First-principles data

| Formula | Space group | System | Functional | Remark | Result | observed |
|---|---|---|---|---|---|---|
| orthorhombic Pb₃Ga₈ | Immm | - | PET-OMat-S (machine-learned potential) | - | energy of formation 0.03 eV per atom | - |
| hexagonal NaNbSeS | P6̄m2 | - | HSE06@PBE | - | calculated band gap 0.99 eV | - |
| NiAs-type SnCu | - | ε = +2.25% along [0001], all other strain components zero | DFT (PBE) | doubtful | energy relative to the unstrained cell 4.135 meV/atom | - |
| cubic PbLaFeTiO₆ | F4̄3m | - | DFT (PBEsol) | doubtful | energy of formation -2.42 eV per atom | - |
| monoclinic InSb₃Se₂Te₄ | Pm | - | PET-OMat-S+D3(BJ) (machine-learned potential) | - | volume 29.2 Å³ per atom | - |
| orthorhombic AlB₃N₃P | Pmm2 | - | MACE-MPA-0+D3(BJ) (machine-learned potential) | - | lowest optical phonon at the zone centre (negative if imaginary) -232.8 cm⁻¹ | - |
| rutile (TiO₂) | - | ε_biax = +3% in the (001) plane | DFT (PBE) | - | hole mass (harmonic mean over directions) 1.923 m_e; energy relative to the unstrained cell 18.12 meV/atom; mean in-plane stress, positive in tension 8.657 GPa | unstrained TiO2 (anatase, I41/amd): hole mass 0.8 m_e |
| monoclinic GaAl₂InO₆ | Cm | (001) in-plane biaxial strain of +2%, no out-of-plane cell relaxation | HSE06@PBE | - | calculated band gap 3.57 eV | - |
| trigonal GeSSe | P3m1 | +1% uniaxial strain parallel to [11̄00] | PBE+D3 | - | energy relative to the unstrained cell 0.770 meV/atom; uniaxial stress, positive in tension 1.141 GPa | - |
| orthorhombic DyVC₄ | Pbam | - | DFT (PBE) | - | energy of formation 0.31 eV per atom | - |
| monoclinic CdSnO₃ | C2/m | - | DFT (PBE) | - | energy of formation -1.34 eV per atom | - |
| trigonal InAlAsSb | P3m1 | - | MACE-MPA-0 (machine-learned potential) | - | volume 29.4 Å³ per atom | - |